Calculated properties

At the rev-vdW-DF2 level, Hf substitutional at the Pt site of freestanding single-layer 1T-PtSe2 (remark: not checked against measurements) shows a formation energy when neutral (from hcp Hf and fcc Pt) of -2.45 eV. According to r²SCAN+rVV10, Cl on Se's site beside a vacancy of Se in the same plane in free-standing monolayer 2H-MoSe2 (remark: a lower bound, as the guest's own compounds aren't counted; not checked against measurements) has an E_f (q = 0, Mo-rich, μ_Cl from Cl2 gas) of 0.95 eV and an E_f (q = 0, Se-rich, μ_Cl from Cl2 gas) of 3.00 eV. According to HSE, Lu on W's site in free-standing monolayer 2H-WSe2 (remark: a lower bound, as the guest's own compounds aren't counted; not checked against measurements) has an E^f[D^0] at the W-rich limit, with hcp Lu as the Lu reservoir of 0.06 eV and an E^f[D^0] at the Se-rich limit, with hcp Lu as the Lu reservoir of -1.89 eV. At the rev-vdW-DF2 level, Te replacing one S atom in an isolated Janus MoSSe monolayer of 2H type (remark: not checked against measurements) shows a formation enthalpy of the neutral defect relative to solid Te and α-S of 0.98 eV.